Computed values

HSE06 gives a copper atom occupying a titanium lattice site in rutile TiO2 (charge -1, spin 1, about D2h symmetry, nucleus: Cu with 6 O at 1.99 Å, part of the defect and with the most spin) (remark: transition-metal guests' couplings missed their lab check; much of the isotropic part may be the PAW potential's error; the orbital term is left out, and may be large) a principal ⁶³Cu hyperfine value (smallest in size) of -242 MHz, a principal ⁶³Cu hyperfine value (middle in size) of -265 MHz, a principal ⁶³Cu hyperfine value (largest in size) of -311 MHz and a core-polarization part of the isotropic ⁶³Cu hyperfine coupling of -168 MHz.
HSE06 gives a copper atom occupying a gallium lattice site in wurtzite GaN [P63mc, no. 186] (charge 0, spin 1, about Cs symmetry, nucleus: Cu with 4 N at 1.96 to 1.99 Å, part of the defect and with the most spin) (remark: transition-metal guests' couplings missed their lab check; much of the isotropic part may be the PAW potential's error; the orbital term is left out, and may be large) a principal ⁶³Cu hyperfine value (smallest in size) of -156 MHz, a principal ⁶³Cu hyperfine value (middle in size) of -273 MHz, a principal ⁶³Cu hyperfine value (largest in size) of -304 MHz and a core-polarization part of the isotropic ⁶³Cu hyperfine coupling of -118 MHz.
HSE06 predicts that a copper atom occupying a germanium lattice site in rutile GeO2 (charge -1, spin 1, about D2h symmetry, nucleus: Cu with 6 O at 1.94 to 1.96 Å, part of the defect and with the most spin) (remark: transition-metal guests' couplings missed their lab check; much of the isotropic part may be the PAW potential's error; the orbital term is left out, and may be large) has a principal ⁶³Cu hyperfine value (smallest in size) of -257 MHz, a principal ⁶³Cu hyperfine value (middle in size) of -261 MHz, a principal ⁶³Cu hyperfine value (largest in size) of -304 MHz and a core-polarization part of the isotropic ⁶³Cu hyperfine coupling of -173 MHz.